DFT results

Ti3VSi4 (Pmmm); PBEsol; lattice constant a: 3.504 Å; lattice constant b: 4.176 Å; lattice constant c: 7.521 Å; density: 4.630 g/cm³; mean distance to the nearest neighbour: 2.558 Å
InSbSe2Te, 2D sheet; HSE06@PBE (remark: doubtful); electron affinity: 4.68 eV